Formula & System & Method & Nearest-neighbor V-O distance (charge state -2) [Å] & V dopant offset from the lattice site at q = -2 [Å] & Nearest-neighbor V-O distance (charge state -3) [Å] & V dopant offset from the lattice site at q = -3 [Å] \\
\hline
t-ZrO$_{2}$ & Zr-site vanadium & hybrid DFT (HSE06) & 2.10 & 0.30 & 2.03 & 0.29 \\